Computed values

crystal	system	functional	remark	enthalpy of mixing from the two-dimensional end members Pb4SSe2Te and Ge4SSe2Te of the same structure type [meV/atom]
Pb2Ge2SSe2Te	sheet	SevenNet-l3i5 (machine-learned potential)	doubtful: the cell and its end members may not have kept one structure	47.98